Simulation summary

## Pt1 Ti1 (P2_13)
r²SCAN results
density of states within about 0.2 eV of the Fermi energy: 1.052 states/eV per atom

## ZrPtGe2 (Pmn21)
GGA-PBE results
density of states within about 0.2 eV of the Fermi energy: 0.409 states/eV per atom

## Mo1 Nb1 (Cmmm)
GGA-PBEsol results
density of states within about 0.2 eV of the Fermi energy: 0.611 states/eV per atom
average electron speed at the Fermi level: 7.826 10⁵ m/s

## Au2 Se1 Te2, 2D form
LDA results
remark: doubtful
density of states within about 0.2 eV of the Fermi energy: 0.513 states/eV per atom

## Mo1 Re1 S2 Se2, 2D form, uniaxial strain εyy = +4.5%, y in-plane and ⊥ shortest lattice vector
PBE+SOC results
density of states within about 0.2 eV of the Fermi energy: 0.509 states/eV per atom

## Ba2 O6 Ru1 Sn1 (Fm-3m)
GGA-PBE results
density of states within about 0.2 eV of the Fermi energy: 0.448 states/eV per atom
spin polarization P close to the Fermi level: -89.68 %
maximum spin magnetic moment on a single atom: 1.549 μ_B

## CoBN2 (P-6m2)
rev-vdW-DF2 results
remark: doubtful: the k-mesh, or the interpolation on it, may be too coarse
density of states within about 0.2 eV of the Fermi energy: 0.394 states/eV per atom
average electron speed at the Fermi level: 5.494 10⁵ m/s

## Nb1 Pt1 S4 (C2/m)
PBE+D3(BJ) results
density of states within about 0.2 eV of the Fermi energy: 0.614 states/eV per atom

## Pb2CoZnS4 (P4/mmm)
PBE+U results
density of states within about 0.2 eV of the Fermi energy: 0.154 states/eV per atom
spin polarization P close to the Fermi level: 1.09 %

## C4 Hf1 Nb2 Ta1 (C2/m), (001) in-plane biaxial strain of -1%
GGA-PBEsol results
density of states within about 0.2 eV of the Fermi energy: 0.313 states/eV per atom
elastic strain energy: 5.429 meV per atom
mean in-plane normal stress in the tension-positive convention: -7.208 GPa

## Nb3 W4 (C2/m)
GGA-PBE results
density of states within about 0.2 eV of the Fermi energy: 0.489 states/eV per atom

## C1 Te1 Zn3 (Pmmm), P = 8 GPa
PBEsol+SOC results
density of states within about 0.2 eV of the Fermi energy: 0.204 states/eV per atom

## ordered Sr0.5Ca0.5PbO3 (P4/mmm)
r²SCAN results
remark: doubtful
density of states within about 0.2 eV of the Fermi energy: 0.052 states/eV per atom

## Cr1 N3 Nb2 (Immm)
r2SCAN+rVV10 results
density of states within about 0.2 eV of the Fermi energy: 0.418 states/eV per atom
spin polarization P close to the Fermi level: 28.74 %
maximum spin magnetic moment on a single atom: 2.833 μ_B

## PdNiGeSi (P4mm)
WC results
density of states within about 0.2 eV of the Fermi energy: 0.290 states/eV per atom
average electron speed at the Fermi level: 6.557 10⁵ m/s

## C1 Ge1 Si1 Sn1 (P3m1), +2.4% strain applied along the [0001] axis
r²SCAN results
density of states within about 0.2 eV of the Fermi energy: 0.051 states/eV per atom